Formula, Symmetry, Case, Method, Remark, Result
Mg4SSeTe2, Pm, "Bi substituting for Se, 1 in 4", DFT-PBE, -, lattice constant a 7.637 Å; lattice constant b 4.402 Å; lattice constant c 7.630 Å; mean distance from the doped site to its 4 nearest neighbours 2.885 Å; change in volume per atom 1.973 %
SnGe7Se5Te2S, Pm, -, DFT (LDA), -, hole mass (harmonic mean over directions) 0.406 m_e
iron boride (FeB), "Cmcm, orthorhombic", "(0 0 1) slab, 7.4 Å film", DFT-PBEsol, -, net magnetic moment 0.68 μB/atom
Mn4Cu, R-3m, "(10-11) surface, 8.5 Å film", DFT (r2SCAN), doubtful: it includes the strain energy of another functional's geometry, surface energy 3.12 J/m2
HfK4CS6 (0 1 0), "Imm2, orthorhombic", 17.0 Å film, DFT (r2SCAN), -, electron affinity 2.83 eV
MoW2S3Se3, "Cm, monoclinic", -, HSE06@PBE, -, calculated smallest direct gap 2.137 eV
Al5PAs4, R3m, "(11-20) surface, 4.0 Å film", HSE03, -, ionization energy 6.09 eV
SnZrGe2O8, "C222, orthorhombic", -, WC, doubtful: it includes the strain energy of another functional's geometry, formation energy -2.06 eV/atom